First-principles data

TlAg2Zn2As3O12 (space group #15) was studied in DFT-r2SCAN, where its net magnetic moment μ equals 0.00 μ_B/atom.

intermetallic Mg4NiRh6Bi6 (space group #229) was studied in r²SCAN+rVV10, where its net magnetic moment μ equals 0.00 μ_B/atom.

Within r²SCAN+U, the hafnium titanium oxide Hf2TiO6 (space group #14) is found to have a net magnetic moment μ of 0.00 μ_B/atom.

the lanthanum zirconium nitride LaZr3N4 (space group #221) was studied in DFT-r2SCAN, where its net magnetic moment μ equals 0.00 μ_B/atom.

the sodium palladium selenide Na2PdSe2 (space group #36) was studied in r²SCAN+rVV10, where its net magnetic moment μ equals 0.00 μ_B/atom.

Nb6Ni16Ge3As4 (space group R-3m) was studied in DFT-r2SCAN, where its net magnetic moment μ equals 0.00 μ_B/atom.

Within HSEsol, Li6InSn8Br24 (space group C2) is found to have a net magnetic moment μ of 0.00 μ_B/atom.

Within DFT-r2SCAN, HfGdO2N (space group #62) is found to have a net magnetic moment μ of 0.00 μ_B/atom.

Within rev-vdW-DF2, SiOS (space group #62) is found to have a net magnetic moment μ of 0.00 μ_B/atom.

Al3Ba2Li3K2As6 (space group #115) was studied in r²SCAN+rVV10, where its net magnetic moment μ equals 0.00 μ_B/atom.

Th5PrH3Se10 (space group #11) was studied in DFT-r2SCAN (remark: 4f moments left out), where its net magnetic moment μ equals 0.00 μ_B/atom.

the potassium manganese sulfide KMnS2 (space group #62) was studied in r²SCANh, where its net magnetic moment μ equals 0.00 μ_B/atom.

Within DFT-r2SCAN, ThGeO (space group #63) is found to have a net magnetic moment μ of 0.00 μ_B/atom.

the titanium rhenium nitride TiRe5N3 (space group #186) was studied in DFT-r2SCAN, where its net magnetic moment μ equals 0.00 μ_B/atom.

Within DFT-r2SCAN, Sn2V2Ti7C7N (space group #156) (remark: the magnetic order is undecided) is found to have a net magnetic moment μ of 0.05 μ_B/atom.

the radium rhodium hydride Ra2RhH6 (space group #225) was studied in DFT-r2SCAN, where its net magnetic moment μ equals 0.00 μ_B/atom.